DFT results

compound; space group; system; functional; lowest optical phonon at the zone centre (negative if imaginary) [cm⁻¹]
tetragonal MgIn2; I4/mmm, no. 139; +4.5% [110] uniaxial strain, lateral dimensions fixed; MACE-MPA-0 (machine-learned potential); 32.45